Within r2SCAN, ordered Sn₀.₅Si₀.₅O₂ (I4₁md) is found to have a calculated band-gap energy of 3.3 eV.